(101) surface of α-cristobalite SiO2 with 4.9 Q³ silanols/nm², band of the Si-O stretch of OH bonded to Si (2 modes per cell) at the reacting site before the step O-Ru(C5H5)* + H2O → O-Ru(OH)* + CpH (earlier: RuCp2 binds at O-H and loses Cp as CpH), slab model with a cell area of 1.6 nm² | DFT-PBEsol (remark: not checked against measurements; rough, from few k-points) | in-plane IR intensity per cell (x + y): 270 km/mol